Computed values

Mg2AlGa3O8 (space group R-3m) by PBEsol → minimum optical phonon frequency ω_min at the Γ point (imaginary modes negative) 133.1 cm-1
ZnSb2 (space group Pna21) by HSE06 → theoretical electronic band gap 1.28 eV